According to PBEsol, Li3CrH6 [C2/m] has a net magnetic moment μ of 0.3 μ_B/atom.